Computed values

At the r2SCAN level, a dilute Yb solute in Zr4AlC3 in P63/mmc shows an E<sub>sol</sub>(Yb) of 0.32 eV, a solution enthalpy ΔH<sub>sol</sub> of Yb at the solid solubility limit of 0.67 eV and an Yb impurity relaxation volume Ω<sub>rel</sub> of 4.6 Å^3. According to r2SCAN, a dilute Yb solute in HfTa5C5 in C2/m has an E<sub>sol</sub>(Yb) of -0.13 eV, a solution enthalpy ΔH<sub>sol</sub> of Yb at the solid solubility limit of 0.14 eV and an Yb impurity relaxation volume Ω<sub>rel</sub> of 2.3 Å^3.